First-principles data

revPBE gives a two-dimensional crystal of BiSbSe3 (in-plane εxx = εyy = +1.2%) (remark: doubtful: it includes the strain energy of another functional's geometry) an E_strain of -7.215 meV per atom.

SevenNet-l3i5 (machine-learned potential) gives InGaAlAs3 (space group Cm) (uniaxially strained by +1% along [001], zero transverse strain) an E_strain of 0.656 meV per atom and a uniaxial normal stress (compression negative) of 0.821 GPa.